{"formula": "solid Ga(C4H11N)(Me)Cl2 (C4H11N has SMILES CC(C)(C)N)", "case": "molecular crystal, space group P212121, 4 formula units per primitive cell, hypothetical packing copied from the Al analogue", "xc": "PBE0-D4//rev-vdW-DF2", "remark": "the same calculation in rev-vdW-DF2 missed its lab check on differences between like compounds; melting and decomposition are ignored; this method overstates metal-organics' vapor pressures, on average over tenfold", "log₁₀[p_vap(25 °C)/Pa]": -2.8, "log₁₀[p_vap(100 °C)/Pa]": 1.0, "log₁₀[p_vap(150 °C)/Pa]": 2.8, "log₁₀[p_vap(200 °C)/Pa]": 4.2, "temperature at which the vapour pressure of the solid reaches 1 Torr [K]": 403}